Calculations on the (100) surface of Sc4InN5 (C2/m) (4.6 Å film) with GGA-PBEsol yield a mean distance to the nearest neighbour of 2.003 Å, a distance between the film's outermost nuclei of 3.237 Å and a shortest distance between two atoms of 1.967 Å.